Calculated properties

the 180° domain wall on (010) in polar orthorhombic (Pca21) Hf0.5Zr0.5O2, with the tetragonal pattern reversed and the polar layers in register, which is locally Pbca, cations ordered in planes that alternate along a / HSE06 on r2SCAN+rVV10 geometries (remark: not checked against measurements) / wall energy -12.4 mJ/m²
the 180° domain wall on (31-40) in wurtzite CuBr, an IDB* with a kink every 3½ cells, whose step moves those kinks / HSE06 on r2SCAN+rVV10 geometries (remark: not checked against measurements; the cell's two walls may interact; the functionals may have ended in unlike forms of the wall) / wall energy 193.4 mJ/m²